Calculated properties

Ca3UN4 (space group P2/c) by r2SCAN + spin-orbit coupling => valence spin splitting 0.00 meV, valence spin splitting coefficient α 0.00 eV Å, conduction spin splitting 0.00 meV, conduction spin splitting coefficient α 0.00 eV Å
LiC3O3N3H3Cl (space group R3m) by r2SCAN + spin-orbit coupling => valence spin splitting 0.00 meV, conduction spin splitting 0.00 meV
Rb2AgNbSe4 (space group Fddd) by r2SCAN + spin-orbit coupling => valence spin splitting 0.00 meV, valence spin splitting coefficient α 0.00 eV Å, conduction spin splitting 0.00 meV, conduction spin splitting coefficient α 0.00 eV Å
LiTlCaF6 (space group P42nm) by r2SCAN + spin-orbit coupling => valence spin splitting 14 meV, valence spin splitting coefficient α 0.13 eV Å, conduction spin splitting 0.00 meV
Ac2ONF (space group P3m1) by r2SCAN + spin-orbit coupling => valence spin splitting 530 meV, conduction spin splitting 0.00 meV
Ba3CaSb2O9 (space group P-3m1) by r2SCAN + spin-orbit coupling => valence spin splitting 0.00 meV, valence spin splitting coefficient α 0.00 eV Å, conduction spin splitting 0.00 meV, conduction spin splitting coefficient α 0.00 eV Å
Tl3I2Cl (space group C2/c) by r2SCAN + spin-orbit coupling => valence spin splitting 0.00 meV, valence spin splitting coefficient α 0.00 eV Å, conduction spin splitting 0.00 meV, conduction spin splitting coefficient α 0.00 eV Å
ScSeS (space group C2/m) by r2SCAN + spin-orbit coupling => valence spin splitting 0.00 meV, valence spin splitting coefficient α 0.00 eV Å, conduction spin splitting 0.00 meV, conduction spin splitting coefficient α 0.00 eV Å
BaBiSbO6 (space group P-31c) by r2SCAN + spin-orbit coupling => valence spin splitting 0.00 meV, valence spin splitting coefficient α 0.00 eV Å, conduction spin splitting 0.00 meV, conduction spin splitting coefficient α 0.00 eV Å
Y3ScS6 (space group Pnnm) by r2SCAN + spin-orbit coupling => valence spin splitting 0.00 meV, valence spin splitting coefficient α 0.00 eV Å, conduction spin splitting 0.00 meV, conduction spin splitting coefficient α 0.00 eV Å
SrHfO3 (space group Cmcm) by r2SCAN + spin-orbit coupling => valence spin splitting 0.00 meV, valence spin splitting coefficient α 0.00 eV Å, conduction split off energy 0.26 eV, conduction spin splitting 0.00 meV, conduction spin splitting coefficient α 0.00 eV Å
Ra3As2S8 (space group P-3m1) by r2SCAN + spin-orbit coupling => valence spin splitting 0.00 meV, valence spin splitting coefficient α 0.00 eV Å, conduction spin splitting 0.00 meV, conduction spin splitting coefficient α 0.00 eV Å
RbBaTaO4 (space group P21/m) by r2SCAN + spin-orbit coupling => valence spin splitting 0.00 meV, valence spin splitting coefficient α 0.00 eV Å, conduction spin splitting 0.00 meV, conduction spin splitting coefficient α 0.00 eV Å
ScNbPt2Sn2 (space group Pmn21) by r2SCAN + spin-orbit coupling => valence spin splitting 13 meV, valence spin splitting coefficient α 0.19 eV Å, conduction spin splitting 0.00 meV
Ga2SnSe4 (space group Cccm) by r2SCAN + spin-orbit coupling => valence spin splitting 0.00 meV, valence spin splitting coefficient α 0.00 eV Å, conduction spin splitting 0.00 meV, conduction spin splitting coefficient α 0.00 eV Å
KNa2Sn2Br7 (space group Imm2) by r2SCAN + spin-orbit coupling => valence spin splitting 2 meV, valence spin splitting coefficient α 0.25 eV Å, conduction spin splitting 10 meV, conduction spin splitting coefficient α 0.27 eV Å